compound; case; functional; remark; result
monoclinic hafnium(IV) oxide; cobalt incorporated on the hafnium sublattice, charge +1, spin 1, about C1 symmetry, nucleus: Hf with 7 O at 2.03 to 2.37 Å, 4.1 Å from the atom with the most spin; HSE06; "hardly checked against measurements for such a metal; a lower, rearranged state exists; the ground state is unsure; the isotropic part lacks core polarization"; "isotropic hyperfine coupling constant of ¹⁷⁷Hf -5.78 MHz; ¹⁷⁷Hf dipolar HFC A_dip (A∥ = A_iso + 2A_dip) -0.36 MHz"
InGaZnO4 (amorphous, quench rate = 3 K/ps); "O atom (bonded to 2 Ga and 1 Zn; 3.11 Å from the defect) at an O vacancy (charge 0; the missing O was bonded to 1 Ga and 3 Zn; nearest metals Ga at 1.6 Å, Zn at 1.8 Å, Zn at 1.8 Å, Zn at 3.1 Å and Ga at 3.4 Å)"; r2SCAN; "such values missed their lab check; a learned potential made the glass; the sign means little, as η is near 1"; "electric quadrupole coupling constant C_Q of the O-17 nucleus 5.18 MHz; η_Q 0.90"
gas-phase reaction SnMe2Cl2 → SnMe2Cl + Cl; -; a collision-limit estimate on PBE0-D3(BJ); not checked against measurements; "upper limit of log10 k∞ (k∞ in s⁻¹) at 200 °C -25.9; upper limit of log10 k∞ (k∞ in s⁻¹) at 300 °C -18.4; upper limit of log10 k∞ (k∞ in s⁻¹) at 400 °C -13.1"
amorphous In-Ga-Zn-O (In:Ga:Zn = 4:2:3); "In atom (bonded to 6 O; to 5 O without the defect; 3.79 Å from the defect) at an O vacancy (charge 0; the missing O was bonded to 1 In, 1 Ga and 1 Zn; nearest metals Ga at 1.5 Å, In at 1.7 Å, Zn at 2.3 Å, In at 3.2 Å and Zn at 3.4 Å)"; r2SCAN; "not checked against measurements; a learned potential made the glass; with the core hole its sign may differ"; "In 1s binding energy shift without final-state effects, relative to the In average in the defect-free film 0.37 eV; defect-induced initial-state shift in the In 1s binding energy of the same atom 0.19 eV"
F⁻-induced Si–Sn bond scission in the SiGeSn model cluster SiF3-SnH3 in water; extra explicit waters: 3, etchant: 1 M, mechanism: associative; LC-ωPBE-D3(BJ)/SMD//B3LYP-D4; "this method missed its lab check; no saddle was found, so a constrained structure stands in for it"; Gibbs free energy of the first transition state (Si-F bond formation) relative to the separated reactants at 25 °C 31.5 kJ/mol
Ge-doped InGaZnO4 (R3m, 6.25% of In sites, 7.7×10²⁰ cm⁻³); host crystal with unmixed Ga and Zn layers at its undoped r2SCAN lattice constants, regularly spaced neutral dopants, without spin-orbit effects; TASK on r2SCAN geometries; the same calculation in HSE06 missed its lab check; "c-axis optical effective mass of the undoped host at the same electron density in the rigid-band approximation 0.414 m₀; m*_opt ⊥ c (undoped host, rigid bands, same n) 0.396 m₀"
surface reaction Al(CH3)2Cl(a) → Al(CH3)2(a) + Cl(a) on the Al termination of θ-CuAl2(001) in the presence of preadsorbed Cu (21.9 atoms per nm²); slab cell with a surface area of 1.46 nm²; harmonic transition-state theory on r2SCAN+rVV10//rev-vdW-DF2; "the same calculation in rev-vdW-DF2 missed its lab check on clean surfaces' barriers; the layer has a lower arrangement that the search missed; the barrier may be too high, as the path starts above the reactants' lowest state; the surface itself rearranges; counts from the reactant's rearranged layer; the top may be too high, as its layer is in a higher form than the reactant's; the layer is metastable"; log10 γ at 300 °C, γ = reaction probability per gas-surface collision 0.0
H-passivated Si(001)-(2×1) with −3.0% biaxial in-plane strain; "reaction GeH4(g) + H* → GeH3* + H2(g) (exchange with a surface group; the two bonds swap partners) at a surface Si atom, in-plane supercell area 2.22 nm²"; RPBE//r2SCAN+rVV10; "not checked against measurements; a lower path may exist"; "activation energy from the adsorbed state 2.68 eV; apparent activation energy (TS relative to the separated reactants) 2.85 eV; reverse activation barrier measured from the adsorbed final state 2.87 eV; ΔE‡_overall, largest rise from any state to a subsequent one, desorption step included 2.85 eV"